First-principles data

compound	symmetry	functional	mean Bader charge (Fe) [e]	mean Bader charge (Pd) [e]	mean Bader charge (Pt) [e]	mean Bader charge (Au) [e]
FePdPtAu	P4mm	DFT (r2SCAN)	0.86	-0.29	-0.49	-0.09